reaction Al(EtCp)Cl* → AlCl* + (EtCp)* on Al/Ru-terminated RuAl(110) / rev-vdW-DF2 / Al–C distance in the transition state, breaking bond 2.68 Å / magnitude of the imaginary frequency at the transition state in the rigid-slab approximation 120 1/cm / q_Bader(ads) at the TS 0.11 e / zero-point vibrational energy correction to the forward reaction barrier -0.01 eV
Langmuir–Hinshelwood step Al(CH3CH(CH2)CH3)* + H* -> Al* + CH3CH(CH3)CH3* over Al-terminated Ni2Al3(10-11) / rev-vdW-DF2 / Al–C distance in the transition state, breaking bond 2.25 Å / carbon-hydrogen distance in the activated complex (bond being formed) 1.50 Å / magnitude of the imaginary frequency at the transition state in the rigid-slab approximation 1284 1/cm / zero-point vibrational energy correction to the forward reaction barrier -0.02 eV